YAl3N4 (yttrium aluminum nitride) (Cm), cadmium incorporated on the yttrium sublattice, alloy with an ordered atomic arrangement by DD-RSH-CAM (remark: this charge state isn't settled) => shortest Cd–N bond length, q = +3 2.09 Å, displacement of Cd from the lattice site in charge state +3 0.43 Å, shortest Cd–N bond length, q = 0 2.15 Å, displacement of Cd from the lattice site in charge state 0 0.17 Å, shortest Cd–N bond length, q = -1 2.15 Å, displacement of Cd from the lattice site in charge state -1 0.07 Å
I-doped cubic ZnS (F-43m) with 3.12% of the S sites substituted (8.0×10²⁰ cm⁻³), periodic neutral impurities, r2SCAN lattice of the undoped host, spin-orbit coupling neglected by LAK on r2SCAN geometries (remark: not checked against measurements; the sampled k-points may miss some valleys) => E_F − E_CBM 0.890 eV
O-deficient, Al-doped monoclinic ZrO2 (P21/c), 12.5% of cation sites holding Al and 3.12% of O sites empty for charge neutrality, film constrained in plane to the (001) net of the polar phase, biaxially strained by +2%, own lowest-energy orientation, alloy modeled by one Zr28Al4O62 SQS by r2SCAN+rVV10 (remark: not checked against measurements) => short lattice constant of the pseudocubic cell 5.084 Å, intermediate pseudo-cubic cell parameter 5.127 Å, largest pseudocubic lattice parameter 5.348 Å
Li+Si co-substituted GaN in the zinc blende structure (cation site fractions: Li 8.33%, Si 16.7%), zero pressure, one Ga36Si8Li4N48 SQS by HSE06 on r2SCAN+rVV10 geometries (remark: this method missed its lab check) => calculated bandgap (counting any defect levels) 1.9 eV
clean 2×1-reconstructed Ge(001) surface, band of the wag of BH2 bonded to two Ge (one mode per cell) at the reacting site after the step BH3(g) → BH2* + H* (at the two atoms of one dimer (bare Ge and bare Ge)), cell area 2.6 nm² by rev-vdW-DF2 (remark: other bonds also changed, which the equation doesn't show; the product may have lower forms) => harmonic wavenumber 726 cm-1
moly disilicide (I4/mmm), V_Mo–O complex, O coordinated by 3 Si, vacancy formation energy included, O from H2O releasing H2, removed Mo referenced to elemental Mo by r²SCAN (remark: not checked against measurements; vacancy energies converge slowly with the cell's size in this crystal) => solution energy E_sol excluding zero-point energy 4.25 eV, E_sol (with ZPE) 4.03 eV
a-ZrSiO4, one N2 molecule, at one cell's bottleneck, in a ring of 2 Zr, 3 Si and 5 O atoms, centred 1.85 Å from the nearest atom of the undisturbed glass, closest contact N to O 2.26 Å, at the transition state by r2SCAN+rVV10 (remark: a learned potential made the glass) => q_Bader(molecule) -0.13 e, molecular bond length d 1.124 Å, largest shift in position of a host atom 0.70 Å, glass deformation energy E_def 1.15 eV
In-Zn-O in the amorphous phase (In:Zn at. ratio 5:1), In atom (neighbours O at 2.05, 2.07 and 2.18 Å; H at 1.86 and 1.88 Å; nearest metal In at 3.27 Å; 1.78 Å from the defect) at an O vacancy holding two H (charge 0; as two H on metals; the missing O was bonded to 3 In; nearest metals In at 1.8 Å, In at 2.2 Å, In at 2.3 Å, In at 3.1 Å and In at 3.3 Å) by HSE06 ΔSCF on r2SCAN geometries (remark: not checked against measurements; a learned potential made the glass; includes a lasting rearrangement of the glass) => In 3d chemical shift in binding energy, referenced to the average of all In sites in the defect-free film -0.03 eV
reaction Cu(hfac)(cod)* → Cu(cyclo[CCH2CH2CHCHCH2CH2CH])(hfac)* + H* on Al-terminated θ-CuAl2(001) precovered with 13.7 H per nm², 1.83 nm² cell, cod: 1,5-cyclooctadiene, hfac: hexafluoroacetylacetonate by rev-vdW-DF2 (remark: the barrier may be too high, as the path starts above the reactants' lowest state; the surface itself rearranges; the layer rearranges into a higher form than its reference, and a lower one may exist; may include a further rebuilding of the surface; a lower path, on which other bonds change too, may exist) => C-H bond length in the transition state (breaking bond) 1.51 Å, TS imaginary mode frequency with a frozen slab (absolute value) 1010 cm-1, q_Bader(ads) at the TS -2.59 e, change in forward activation energy on including zero-point energy -0.21 eV
strontium difluoride (Fm-3m), brittle cleavage parallel to the (211) crystallographic plane, C1 (fluorite) structure, split between adjacent atomic planes spaced 1.18 Å, Sr and F in the top layer of each half by r2SCAN+rVV10 on r2SCAN geometries (remark: not checked against measurements; the clean faces are a reconstruction, which may need heat to form) => relaxed cleavage energy (sum over both faces, 1×1 cell) 1.57 J/m^2
In-Ga-O in the amorphous phase (In:Ga at. ratio 1:1), O atom (bonded to 3 In and 1 Ga; 3.34 Å from the defect) at an O vacancy (charge 0; the missing O was bonded to 1 In and 2 Ga; nearest metals Ga at 1.5 Å, In at 1.6 Å, Ga at 2.6 Å, Ga at 3.3 Å and In at 3.4 Å) by LAK on r2SCAN geometries (remark: such values missed their lab check; a learned potential made the glass) => ¹⁷O C_Q 1.62 MHz
a-InGaZnO (In:Ga:Zn = 4:1:1), O atom (bonded to 4 In; 3.79 Å from the defect) at interstitial H (charge -1; as a hydroxyl; nearest metals In at 2.6 Å, In at 2.6 Å, In at 2.7 Å, Ga at 3.1 Å and In at 3.1 Å) by r²SCAN (remark: such values missed their lab check; a learned potential made the glass; metals trap two of the electrons, and in HSE06 such forms are almost never as stable as charge +1; includes a lasting rearrangement of the glass) => ¹⁷O C_Q 1.18 MHz, η_Q 0.33
amorphous In-Ga-Zn oxide (In:Ga:Zn = 3:2:1), O atom (bonded to 2 In and 1 Ga at 1.85 to 2.15 Å), defect-free, quenched sample 6 by HSE06 on r2SCAN geometries (remark: such values missed their lab check; a learned potential made the glass) => ¹⁷O C_Q 5.58 MHz
SiO2 on (001)-oriented Si with 1.5% compressive biaxial strain applied, O atom (bonded to 2 Si at 1.60 to 1.64 Å with an angle of 142°; 2.7 Å from the defect's centre; 1.7 Å into the Si from the interface) at interstitial O (charge 0; 0.1 Å into the Si from the interface) in a stack by PBEsol ΔSCF on HSE06 geometries (remark: atoms' shifts narrowly missed their lab check; one small model of the interface; includes this model's interface dipole) => O 1s core-electron binding energy shift (ΔCEBE), zeroed at the interior average of the amorphous SiO2 film without the defect -1.32 eV, oxygen 1s chemical shift excluding final-state screening, referred to the average photoemission line inside the amorphous SiO2 film without the defect -0.05 eV, screening contribution to the O 1s binding-energy shift with respect to the average inside the a-SiO2 without the defect -1.27 eV
amorphous HfO2 with 6.7 OH per nm², band of the Hf-Cl stretch of Cl bonded to Hf (mixed with the antisymmetric Hf-O stretch of OH bonded to two Hf; the higher in wavenumber of 2 such; one mode per cell) at the reacting site after the step O-HfCl3* + H2O → O-HfCl2(OH)* + HCl (earlier: HfCl4 binds at O-H and loses Cl as HCl), 1.2 nm² cell by GGA-PBEsol (remark: one small patch, and a learned potential made the glass; the product may have lower forms) => mean length of the bonds involved in the stretch 2.359 Å
amorphous Ga-Zn oxide (Ga:Zn = 1:1), O atom (bonded to 1 Ga and 2 Zn; 3.26 Å from the defect) at an O vacancy with one H 3.9 Å away (charge -1; as H on metal; the missing O was bonded to 3 Ga; the metals nearest to the vacant site are Ga at 1.3 Å, Ga at 1.5 Å, Zn at 1.8 Å, Zn at 3.2 Å and Zn at 3.3 Å) by r²SCAN (remark: such values missed their lab check; a learned potential made the glass; metals trap two of the electrons) => ¹⁷O C_Q 5.62 MHz, η_Q 0.07
a-GeSe, reaction Ge-Ge + H2 → Ge-H + H-Ge of one molecule with one Ge-Ge bond, attack at Ge bearing 3 Se and 1 Ge, leaving Ge bearing 2 Se and 2 Ge at 101°, 113° and 127° to the reacting bond, one 2.7 Å bond chosen for low transition-state energy by r2SCAN+rVV10 (remark: not checked against measurements; a learned potential made the glass; other bonds change too) => energy of the pre-reaction complex relative to the gas-phase molecule and the bare glass 0.45 eV
a-InGaZnO (In:Ga:Zn = 1:4:1), O atom (neighbours Ga at 1.82 Å (which has 4 O), In at 2.17 Å (6 O), Ga at 2.24 Å (5 O); 3.92 Å from the defect) at an O vacancy (charge +2; the missing O was bonded to 2 Ga and 1 Zn; nearest metals Ga at 2.2 Å, Zn at 2.5 Å, Ga at 2.9 Å, Ga at 3.0 Å and Ga at 3.2 Å), spectrum broadened by 1 eV, photon energies calibrated using the experimental ZnO peak by LAK with a full core hole on r2SCAN geometries (remark: not checked against measurements; a learned potential made the glass; includes a lasting rearrangement of the glass) => peak absorption cross section at the oxygen K edge (1st peak out of 4) 0.62 Mb, O K-edge absorption cross section at the 2nd of 4 peaks 0.84 Mb, O K-edge XANES peak cross-section (peak 3 of 4) 1.01 Mb, O K-edge XAS intensity at the top of peak 4 of 4 (as a cross section) 0.36 Mb
Si3H8 on the Si-terminated CoSi2(111) surface bearing 0.7 1,4-diisopropyl-1,4-diazabutadiene ligands per nm², 1.49 nm² cell, iPr-dad: 1,4-diisopropyl-1,4-diazabutadiene by rev-vdW-DF2 (remark: this method missed its lab check on clean surfaces) => binding energy to the surface (negative if bound) -0.69 eV
sinoite (disilicon dinitride oxide), fluorine incorporated on the oxygen sublattice paired with phosphorus incorporated on the silicon sublattice, charge +1, spin 1/2, about C1 symmetry, nucleus: Si with 1 O at 1.61 Å and 3 N at 1.71 to 1.76 Å, 3.07 Å from the atom with the most spin by r2SCAN on HSE06 geometries (remark: the isotropic part lacks core polarization) => Fermi-contact hyperfine coupling a for silicon-29 -10.7 MHz, ²⁹Si anisotropic HFCC A_aniso (A∥ = A_iso + 2A_aniso) -1.27 MHz
Ga-Zn-O in the amorphous phase (Ga:Zn at. ratio 1:5), Ga atom (with a share of the trapped electrons; neighbours O at 1.85, 1.86 and 1.95 Å; nearest metal Zn at 2.45 Å; 1.65 Å from the defect) at an O vacancy (charge 0; the missing O was bonded to 1 Ga and 2 Zn; nearest metals Zn at 1.6 Å, Zn at 1.6 Å, Ga at 1.6 Å, Zn at 3.2 Å and Zn at 3.4 Å) by LAK on r2SCAN geometries (remark: such values missed their lab check; a learned potential made the glass) => ⁷¹Ga C_Q 18.5 MHz, η_Q 0.55
W substituting for Ir at the Σ5 (310)[001] symmetric tilt grain boundary in CsCl-type IrAl, one solute atom per 0.85 nm² by r²SCAN (remark: not checked against measurements) => E_seg at the most stable segregation site, relative to a substitutional site in bulk IrAl (negative if bound) -0.42 eV
GaAs (F-43m), interstitial Zn at the Ga core of the perfect 60° dislocation, Burgers vector 1/2⟨110⟩, line along ⟨110⟩, glide plane (111), core structure: glide set, with a 5/7 ring and a single period, one defect per 16.0 Å of line by r²SCAN => d_NN(Zn) at the dislocation core, q = 0 2.35 Å, net atomic charge of Zn at the dislocation core from Löwdin population analysis, charge state 0 1.24 e, distance r from the core center, most stable site, charge state 0 1.0 Å, excess Voronoi cell volume in the defect-free core at its preferred segregation site (charge state 0) 0.6 %
monoclinic (P21/c) HfO2 with V on 12.5% of the cation sites and N on 6.25% of the anion sites, stress-free, one quasi-random Hf28V4O60N4 cell by r²SCAN (remark: not checked against measurements) => one third of the trace of the optical dielectric tensor 4.98
interstitial O at the Si-terminated CoSi2(111)/Si-terminated 3C-SiC(111) coincidence interface, solute coverage 1 atom per 1.10 nm², 9:13 coincidence cell, 13.9° rotation, SiC strained 1.5% and 1.5% by RPBE (remark: the same calculation in r2SCAN missed its lab check; an idealized interface, with no sites tried inside the SiC) => Δ(2γ_int) per solute atom in the Rice-Wang model, solute on the CoSi2 fracture surface (negative = embrittling) 0.26 eV
the reaction CHCHCHCC* + O* → CCHCHCC* + OH* on Ir(100) by optB88-vdW//rev-vdW-DF2 (remark: the same calculation in rev-vdW-DF2 missed its lab check; a lower minimum lies just before the saddle) => barrier height from the separately adsorbed reactants 0.58 eV
TaBr5* ⟶ TaBr4* + Br* on a 7.2 nm⁻² Br-precovered, Al-terminated Al3Ta(110) surface, surface cell area 1.4 nm² by harmonic transition-state theory on r2SCAN+rVV10//rev-vdW-DF2 (remark: the same calculation in rev-vdW-DF2 missed its lab check on clean surfaces' barriers; the surface itself rearranges; the layer has a lower arrangement that the search missed; the layer rearranges into a higher form than its reference, and a lower one may exist; may include a further rebuilding of the surface; only an estimate, as no saddle converged; may be too fast, as any rise to the separated fragments isn't counted) => log10 k_fwd (s⁻¹) at 200 °C 2.4, log10 k_fwd (s⁻¹) at 300 °C 4.2, log10 k_fwd (s⁻¹) at 400 °C 5.5
reaction NiCp2* + H* → Ni(Cp)* + CpH* on Ni/Si-terminated NiSi(010) (axes b < a < c) by harmonic transition-state theory on optB88-vdW//rev-vdW-DF2 (remark: the same calculation in rev-vdW-DF2 missed its lab check on barriers; the path may rise further; a much lower path may exist; only an estimate, as no saddle converged) => log10 of the forward reaction rate per site in s⁻¹ at unit coverages and 200 °C -3.9, log10 of the forward reaction rate per site in s⁻¹ at unit coverages and 300 °C -0.9, log10 of the forward reaction rate per site in s⁻¹ at unit coverages and 400 °C 1.1, log10 k_b (s⁻¹ per site, unit coverages) at 300 °C -20.0
hydroxylated α-cristobalite SiO2(101) (single silanols, 4.9 OH/nm²), C atom (in a molecule with no bond to the surface; bonded to O and 2 C; one of 2 alike) of intact adsorbed hexafluoroacetylacetone (enol), surface coverage 0.61 nm⁻² by HSE06 ΔSCF on r2SCAN+rVV10 geometries (remark: not checked against measurements; less sure, as electrons probably drifted into a level that the hole pulls down) => core-level C 1s binding-energy shift (relative to C bonded to O and 2 C in gaseous Hhfac, a mean over 2 such atoms) -0.20 eV
In-Ga-O in the amorphous phase (In:Ga at. ratio 3:1), O atom (bonded to 4 In; 3.38 Å from the defect) at an O vacancy holding one H (charge -1; as H on metal; the missing O was bonded to 4 In; nearest metals In at 2.0 Å, In at 2.3 Å, In at 2.3 Å, In at 2.3 Å and In at 3.6 Å) by r²SCAN (remark: such values missed their lab check; a learned potential made the glass; it may ionize in a larger cell; metals trap two of the electrons, and in HSE06 such forms are almost never as stable as charge +1) => ¹⁷O C_Q -1.58 MHz, η_Q 0.56
gaseous NiF(iPr-amd), name: (N,N'-diisopropylacetamidinato)fluoronickel by binary-encounter-Bethe (BEB) theory on Hartree-Fock orbitals with an ωB97M-V threshold (remark: not checked against measurements) => electron collisional ionisation rate coefficient in a Maxwellian plasma with kT_e = 2 eV 5.5e-16 m³/s, electron collisional ionisation rate coefficient in a Maxwellian plasma with kT_e = 3 eV 4e-15 m³/s, electron collisional ionisation rate coefficient in a Maxwellian plasma with kT_e = 5 eV 2.7e-14 m³/s, electron collisional ionisation rate coefficient in a Maxwellian plasma with kT_e = 10 eV 1.6e-13 m³/s
pristine β-Si3N4(10-10), surface N atom (bonded to 2 Si, and to W of the adsorbate; level with the adsorbate-free surface's top heavy atom; one of 2 alike) beside reacted WF6 (split into F4W (on N) and 2 × F (on Si)), surface coverage 0.76 nm⁻² by r2SCAN on r2SCAN+rVV10 geometries (remark: other products may be lower) => ground-state Bader charge of N -1.98 e